Formula; Space group; Case; Method; Remark; Effective mass of electrons [m0]
orthorhombic Ba₂SrCaP₂O; #71; -; DFT-PBEsol; -; 0.17
triclinic BaAgF₅; #2; -; vdW-DF2; doubtful; 3.78
monoclinic AlGa₃Se₄TeS; #6; -; DFT-PBEsol; -; 0.35
monoclinic MgHgPb₂S₂Se₂; #10; -; HLE17; -; 0.16
monoclinic Be₂Si₂As₃P; #5; -; GAM; -; 0.47
monoclinic ZrPt₂S₂Se₄; #8; two-dimensional crystal, 2-layer stack; rVV10; -; 0.58
triclinic ZnGa₂S₂TeSe; #1; -; hybrid DFT (HSE06); -; 0.20
trigonal BaAlSnH; #156; -; DFT (LDA); -; 0.33
orthorhombic Sr₂SbNO₃; #63; -; DFT (LDA); -; 0.35
orthorhombic MgSnN₂; #33; -; DFT (r2SCAN); -; 0.18
triclinic BaBi₂F₁₂; #2; -; HISS; -; 0.97
monoclinic KRb₂Tl₃I₆; #12; -; hybrid DFT (HSE06); -; 0.42
trigonal Sr₃SSe₂; #164; -; DFT (LDA); -; 0.38
tetragonal BaCuPS₄; #82; -; DFT-PBEsol; -; 1.43
orthorhombic WMoS₂Se₂; #26; two-dimensional crystal, 2-layer stack; r2SCAN+rVV10; doubtful; 0.64
monoclinic Bi₂SeS₃; #8; -; rev-vdW-DF2; doubtful; 0.34
rhombohedral Cs₄RbCuSb₂; #166; -; mBEEF; -; 0.25
monoclinic InGaAl₆Sb₈; #8; -; DFT (r2SCAN); -; 0.13
monoclinic Ti₄N₄SO; #8; -; DFT-PBEsol; -; 1.03
rhombohedral SnSi₃S₆; #146; -; hybrid DFT (HSE06); -; 0.67
cubic Ag₃InTiSe₄; #215; -; DFT (r2SCAN); -; 1.29
triclinic MgBeSi₂AsP₃; #1; -; DFT (r2SCAN); -; 0.38
TaOI2; C2/m; sheet, 2 layers; rVV10; -; 0.71
orthorhombic Al₅P₃Sb₂; #44; -; AK13; -; 0.48
orthorhombic Mg₂Ga₄SnGeN₈; #38; -; SCAN; -; 0.17
tetragonal GaAl₄N₅; #87; -; DFT (LDA); -; 0.45
monoclinic Cs₂Hg₂Br₂ICl₃; #6; -; DFT-PBEsol; -; 0.46
tetragonal Cd₂SnSiP₄; #82; -; DFT (LDA); -; 0.09
tetragonal YNbO₄; #141; -; DFT-PBEsol; -; 0.99
hexagonal In₂TeSe; #186; -; vdW-DF2; -; 0.36
MgBeCd2Te4; Cm; -; DFT (r2SCAN); -; 0.14
monoclinic W₂MoSeS₃Te₂; #8; -; rev-vdW-DF2; -; 0.63